Simulation summary

Task: estimate the r²SCAN+rVV10 result for an isolated slab with 6 metal-atom layers built from bulk P21/c ZrO<sub>2</sub> in the (100) orientation (with 1 NH3 taken up on each face per 28 Å² cell) (remark: not checked against measurements; sensitive to the arrangement of H; the k-mesh can miss a band edge).
Answer: VBM depth below the mean vacuum level of the two faces 5.54 eV, electron affinity averaged over both surfaces 1.63 eV and calculated E<sub>gap</sub> (counting any surface states) 3.90 eV

Task: estimate the one-shot HSE06 on r²SCAN+rVV10 orbitals and geometries result for an isolated slab with 4 metal-atom layers built from bulk ferroelectric Pca21 Hf<sub>0.5</sub>Zr<sub>0.5</sub>O<sub>2</sub> in the (001) orientation (polar axis c, Hf and Zr in alternate planes, with 2 H2O taken up on each face and 1 × (H⁺ taken off on the positive face and H⁺ added on the negative face) per 26 Å² cell) (remark: this method missed its lab check; sensitive to the arrangement of H; the k-mesh can miss a band edge).
Answer: ionisation energy I from bulk E<sub>v</sub> at the surface with positive bound charge 6.83 eV and bulk-based ionization potential (IP) of the negative polar face 6.41 eV

Task: estimate the HSE06 on r²SCAN+rVV10 geometries result for a free-standing (001) film of 6 cation layers cut from polar orthorhombic (Pca21) HfO2 (polar axis c, 1×2 cell, with 3 × (F⁻ added on the positive face and O replaced by F on the negative face) per 52 Å² cell) (remark: not checked against measurements; it may have no barrier to the lower form; only metastable; the k-mesh can miss a band edge).
Answer: ionisation energy of the positively polarised face 8.41 eV, ionization potential of the negatively polarized surface 8.98 eV, electron affinity χ of the positively poled surface 2.48 eV, electron affinity E<sub>vac</sub> − E<sub>C</sub> on the side with negative bound polarization charge 3.06 eV and calculated E<sub>gap</sub> (counting any surface states) 5.93 eV